When Hf2TaNbN4 (space group P-6m2) is calculated with r²SCAN, the electronic DOS in a window of about ±0.4 eV centered on the Fermi energy is 0.342 states/eV per atom. We ran GGA-PBEsol on zirconium-site yttrium in ZrTi2 (space group P6/mmm) (16.7% Y doping) and found that its electronic DOS in a window of about ±0.4 eV centered on the Fermi energy is 1.122 states/eV per atom. We ran PET-OMat-S (machine-learned potential) on a neutral W vacancy in MoWSe4 (space group P-6m2) (24-atom cell, from the pure elements) (remark: doubtful: it includes the strain energy of another functional's geometry) and found that its formation energy is 4.2 eV. When TiVO4 (space group I-4m2) is calculated with r²SCAN, the electronic DOS in a window of about ±0.2 eV centered on the Fermi energy is 0.546 states/eV per atom, the spin polarization near the Fermi level is 99.99 % and the largest atomic spin magnetic moment is 0.857 μB. We ran PW91 on the Al2NP(11-20) surface (space group P3m1) (d_slab = 5.2 Å) and found that its ionisation energy is 5.3 eV. When Mg3ZnO4 (space group Pm-3m) is calculated with PET-OMat-S (machine-learned potential), the average volume per atom is 10 Å³ per atom. We ran PBE+D3(BJ) on a neutral selenium interstitial in NbWSe4 (space group P-6m2) (54-atom supercell) and found that its electronic DOS in a window of about ±0.4 eV centered on the Fermi energy is 0.303 states/eV per atom. When the Au3Ag(010) surface (space group C2/m) (d_slab = 7.2 Å) is calculated with PW91, the electronic DOS in a window of about ±0.2 eV centered on the Fermi energy is 0.285 states/eV per atom. When a sheet of PbSe (space group Cmcm) (4 monolayers) is calculated with LDA, the theoretical band gap Eg is 0.8 eV. As measured, bulk PbSe (Fm-3m) has a band gap of 0.27 eV (approximate). We ran HSE06 on the (010) surface of SiGe3 (space group Imm2) (13.1 Å film, hydrogen-capped) and found that its theoretical lowest direct band-gap energy E_dir is 1.064 eV. When RuCuAl4 (space group I422) is calculated with LDA, the electronic DOS in a window of about ±0.4 eV centered on the Fermi energy is 0.479 states/eV per atom. When a sheet of SnPtSe4 (space group C2/m) (2 monolayers) is calculated with LDA, the theoretical band gap Eg is 0.5 eV.